{"formula": "NiTc₂O₈", "sg": "#12", "xc": "r2SCAN+U+rVV10", "electron effective mass [m_e]": 4.60}